Computed values

| Compound | Case | Functional | Remark | log₁₀ rate constant (s⁻¹) at 200 °C | log₁₀ rate constant (s⁻¹) at 300 °C | log₁₀ rate constant (s⁻¹) at 400 °C |
|---|---|---|---|---|---|---|
| inward diffusion of O at the Si-terminated TaSi2(10-12) surface | 1.0 O atoms/nm², from its most stable site on the surface to that up to 2.15 Å deep | BEEF-vdW + harmonic transition-state theory on rescaled rev-vdW-DF2 geometries and vibrations | not checked against measurements; a lower route may have been missed | -22.4 | -16.2 | -11.9 |